Formula  Symmetry  System  Method  Remark  Result
indium cadmium telluride (In₂CdTe₂)  P2₁/m  -  GGA-PBEsol  -  formation enthalpy -0.15 eV per atom
Ga₇P₅As₂  I4̄m2  -  r²SCAN  doubtful  electron effective mass m* 0.30 mₑ
hexagonal close-packed nickel  -  +2.25% shear strain between [0001] and [1-100]  EAM (force field)  -  strain energy Es 0.838 meV atom⁻¹; σ_shear 1.085 GPa
intermetallic V₂Cu  Fmmm  -  GGA-PBEsol  -  bulk modulus 185 GPa
C10H8Cl2AgI2N2  P-1  -1.2% biaxial strain in the (001) plane  r2SCAN+D3(BJ)  -  longest Cl–neighbour distance in the first coordination sphere 2.738 angstrom; relative change in the (001) interplanar spacing 0.851 %
yttrium sulfide (Y₅S₇)  C2/m  -  HSE  -  computed band gap 0.00 eV
copper iron sulfide  P4̄m2  on the lattice of CuAlS2  GGA-PBEsol  -  magnetization M 0.87 μB/atom
Nb8Al  I4/mmm  on the lattice of Nb8In  GGA-PBEsol  -  bulk modulus 153 GPa